Calculated properties

| Crystal | Symmetry | Theory | Result |
|---|---|---|---|
| Zr2TaMoC4 | R3m | SevenNet-l3i5 (machine-learned potential) | elastic stiffness coefficient c44 172.9 GPa; polycrystalline Poisson's ratio ν (Hill average) 0.279; polycrystalline longitudinal sound velocity 7.229 km s⁻¹; transverse sound velocity v_t of the polycrystalline aggregate 4.003 km s⁻¹; θ_D from the mean sound velocity 580.9 K |
| Ag4TiTe4 | I-42m | PET-OMat-S (machine-learned potential) | elastic stiffness coefficient c44 12.74 GPa; largest normal-mode wavenumber at the simulation cell's Brillouin-zone center 234.0 cm^-1; polycrystalline Poisson's ratio ν (Hill average) 0.337; polycrystalline longitudinal sound velocity 2.889 km s⁻¹; transverse sound velocity v_t of the polycrystalline aggregate 1.433 km s⁻¹; θ_D from the mean sound velocity 154.0 K |
| Ni5Cu7 | P3m1 | EAM (force field) | elastic stiffness coefficient c44 47.38 GPa; polycrystalline Poisson's ratio ν (Hill average) 0.301 |
| ScAuAg | P4/nmm | PET-OMat-S (machine-learned potential) | elastic stiffness coefficient c44 49.31 GPa; polycrystalline Poisson's ratio ν (Hill average) 0.310 |
| CdInSbS | R3m | GGA-PBEsol | elastic stiffness coefficient c44 15.71 GPa; polycrystalline Poisson's ratio ν (Hill average) 0.331; polycrystalline longitudinal sound velocity 3.664 km s⁻¹; transverse sound velocity v_t of the polycrystalline aggregate 1.844 km s⁻¹; θ_D from the mean sound velocity 198.6 K |
| In2SbTe | P4/mmm | MACE-MPA-0 (machine-learned potential) | elastic stiffness coefficient c44 16.05 GPa; polycrystalline Poisson's ratio ν (Hill average) 0.307; polycrystalline longitudinal sound velocity 3.343 km s⁻¹; transverse sound velocity v_t of the polycrystalline aggregate 1.763 km s⁻¹; θ_D from the mean sound velocity 189.8 K |
| ordered Mg0.4Zn0.6S0.2Te0.8 | R3m | PET-OMat-S+D3(BJ) (machine-learned potential) | elastic stiffness coefficient c44 14.37 GPa; polycrystalline Poisson's ratio ν (Hill average) 0.340; polycrystalline longitudinal sound velocity 3.841 km s⁻¹; transverse sound velocity v_t of the polycrystalline aggregate 1.890 km s⁻¹; θ_D from the mean sound velocity 208.5 K |
| ordered CsMg0.5Cd0.5As | P-4m2 | r²SCAN | elastic stiffness coefficient c44 12.28 GPa; polycrystalline Poisson's ratio ν (Hill average) 0.210; polycrystalline longitudinal sound velocity 2.963 km s⁻¹; transverse sound velocity v_t of the polycrystalline aggregate 1.794 km s⁻¹; θ_D from the mean sound velocity 187.0 K |
| MoNi3 | P6_3/mmc | SevenNet-l3i5 (machine-learned potential) | elastic stiffness coefficient c44 42.93 GPa; polycrystalline Poisson's ratio ν (Hill average) 0.417; polycrystalline longitudinal sound velocity 5.431 km s⁻¹; transverse sound velocity v_t of the polycrystalline aggregate 2.047 km s⁻¹; θ_D from the mean sound velocity 303.0 K |
| Hf6AlAs2 | P-62m | PET-OMat-S (machine-learned potential) | elastic stiffness coefficient c44 76.77 GPa; largest normal-mode wavenumber at the simulation cell's Brillouin-zone center 440.9 cm^-1; polycrystalline Poisson's ratio ν (Hill average) 0.291; polycrystalline longitudinal sound velocity 4.249 km s⁻¹; transverse sound velocity v_t of the polycrystalline aggregate 2.307 km s⁻¹; θ_D from the mean sound velocity 283.8 K |
| Cd4SnS5 | I4/mmm | MACE-MPA-0 (machine-learned potential) | elastic stiffness coefficient c44 23.96 GPa; polycrystalline Poisson's ratio ν (Hill average) 0.318; polycrystalline longitudinal sound velocity 4.219 km s⁻¹; transverse sound velocity v_t of the polycrystalline aggregate 2.178 km s⁻¹; θ_D from the mean sound velocity 260.6 K |
| LaHfSbO6 | P312 | SevenNet-l3i5 (machine-learned potential) | elastic stiffness coefficient c44 51.61 GPa; polycrystalline Poisson's ratio ν (Hill average) 0.317; polycrystalline longitudinal sound velocity 5.384 km s⁻¹; transverse sound velocity v_t of the polycrystalline aggregate 2.787 km s⁻¹; θ_D from the mean sound velocity 378.9 K |
| Nb2Pt | I4/mcm | MACE-MPA-0 (machine-learned potential) | elastic stiffness coefficient c44 74.37 GPa; polycrystalline Poisson's ratio ν (Hill average) 0.368; polycrystalline longitudinal sound velocity 5.031 km s⁻¹; transverse sound velocity v_t of the polycrystalline aggregate 2.296 km s⁻¹; θ_D from the mean sound velocity 294.7 K |
| BaMgGe | P4/nmm | PET-OMAD-S (machine-learned potential) | elastic stiffness coefficient c44 17.35 GPa; polycrystalline Poisson's ratio ν (Hill average) 0.216; polycrystalline longitudinal sound velocity 3.651 km s⁻¹; transverse sound velocity v_t of the polycrystalline aggregate 2.197 km s⁻¹; θ_D from the mean sound velocity 238.5 K |
| K2MnReF12 | R-3m | SevenNet-0 (machine-learned potential) | elastic stiffness coefficient c44 5.06 GPa; largest normal-mode wavenumber at the simulation cell's Brillouin-zone center 668.8 cm^-1; E_mix (ref. KReF6 and KMnF6, both R-3m) -98.11 meV/atom; polycrystalline Poisson's ratio ν (Hill average) 0.387; polycrystalline longitudinal sound velocity 2.672 km s⁻¹; transverse sound velocity v_t of the polycrystalline aggregate 1.149 km s⁻¹ |
| WRu3 | I4/mmm | MACE-MPA-0 (machine-learned potential) | elastic stiffness coefficient c44 196.3 GPa; polycrystalline Poisson's ratio ν (Hill average) 0.277; polycrystalline longitudinal sound velocity 6.200 km s⁻¹; transverse sound velocity v_t of the polycrystalline aggregate 3.441 km s⁻¹; θ_D from the mean sound velocity 467.3 K |